With r2SCAN+SOC, we obtain for the Y₃Pd₂Sn₃ (101̄0) surface in P6̄2m (d_slab = 13.1 Å) a vacuum work function of 3.61 eV.

With BEEF-vdW, we obtain for a sheet of Pd5BiSe2 a vacuum work function of 4.96 eV.